Calculated properties

transition-state theory on ωB97M-V//r2SCAN+rVV10 gives the reaction O-H* + MoO2Cl2 → O-MoO2Cl* + HCl at a full inhibitor layer of hexamethyldisilazane (bound by SiMe3(NHSiMe3) + H* → SiC3H9* + SiC3H11N; 2.7 per nm²) on amorphous Al2O3 with 7.2 OH per nm² (1.11 nm² cell, gas at 10 Pa) (remark: not checked against measurements; from a constrained structure, not a true saddle; one patch of a glass that a learned potential made; the products lie above the transition state; the slab has a lower form; with estimated vibrations) a Arrhenius activation energy of the reaction from the adsorbed state (400 °C) of 0.64 eV, a log10 of the rate constant of the reaction from the adsorbed state in s⁻¹ (400 °C) of 8.4 and a log10 of the reaction probability per collision (400 °C) of -5.3.